{"compound": "AlInPd2Ba", "space_group": "P4/nmm, #129", "system": "(100) facet, 4.6 Å film", "method": "mBEEF", "work function [eV]": 2.32}
{"compound": "Fe4Ge", "space_group": "I4/m, #87", "system": "(110) facet, 4.4 Å film", "method": "HSE12s", "calculated band-gap energy [eV]": 0.00}
{"compound": "Mo2WTaSe8", "space_group": "Imm2, #44", "system": "Sc-for-Mo substitution (Sc_Mo), 1 in 4", "method": "MACE-MPA-0 (machine-learned potential)", "remark": "doubtful: it includes the strain energy of another functional's geometry", "ΔE_sub [eV]": -0.75}
{"compound": "Co2SmB2", "space_group": "I4/mmm, #139", "method": "mBEEF", "net magnetic moment μ [μB/atom]": 1.15}